Computed values

RhPtIrAl₃ in P4mm / PET-OMAD-S (machine-learned potential) / C44: 102.8 GPa / ν (Hill average): 0.334 / vL (polycrystal): 5.076 km/s / isotropic aggregate VS: 2.537 km/s / θD^el: 354.8 K